Calculated properties

We ran GGA-PBEsol on a P-for-Sb substitution in Au3Sb2 (Ibam, #72) (25% P doping) and found that its density of states within about 0.4 eV of the Fermi level is 0.416 states/eV per atom. We ran GGA-PBEsol on Sb substituting for Ge in Zr3Ti3Ge2Si (P31m) (1 in 12) and found that its density of states within about 0.4 eV of the Fermi level is 0.707 states/eV per atom. When an As-for-C substitution (next to 6 Sc) in YScCSe (P-3m1, #164) (on 1 of 8 sublattice sites) is calculated with GGA-PBEsol, the density of states within about 0.4 eV of the Fermi level is 0.178 states/eV per atom. When Ta3NbV (C2/m, #12) is calculated with AM05, the density of states within about 0.4 eV of the Fermi level is 1.416 states/eV per atom. When trivanadium tetrasulfide (P6_3/m, #176) is calculated with GGA-PBEsol, the density of states within about 0.4 eV of the Fermi level is 0.566 states/eV per atom. When BaNb4O6 (Cmmm, #65) is calculated with HSE, the density of states within about 0.4 eV of the Fermi level is 0.164 states/eV per atom. When the neutral Sc vacancy in Sc3Ru2In3 (P31m, #157) (periodic cell with 24 atoms) is calculated with optPBE-vdW, the density of states within about 0.4 eV of the Fermi level is 0.746 states/eV per atom. When a neutral Mg antisite on the Bi site in Mg4Bi3 (I-43d, #220) (periodic cell with 28 atoms) is calculated with optB86b-vdW, the density of states within about 0.4 eV of the Fermi level is 0.356 states/eV per atom. When TaNb2Mo3 (Cmm2, #35) is calculated with r²SCAN, the density of states within about 0.4 eV of the Fermi level is 0.708 states/eV per atom. When Nb substituting for Zr in Ti4Zr2C5 (C2/m) (1 in 6) is calculated with r²SCAN, the density of states within about 0.4 eV of the Fermi level is 0.455 states/eV per atom. When the neutral Al vacancy in NbNi2Al (P6_3/mmc, #194) (periodic cell with 32 atoms) is calculated with r²SCAN, the density of states within about 0.4 eV of the Fermi level is 0.590 states/eV per atom. We ran GGA-PBEsol on LaFeCoAsN (Cmc21) and found that its density of states within about 0.4 eV of the Fermi level is 0.875 states/eV per atom, its spin polarisation near the Fermi level is 7.88 %, its largest spin moment on one atom is 0.564 μB and its energy of mixing from LaCo2AsN and LaFe2AsN in the Cmcm structure is 7.290 meV/atom.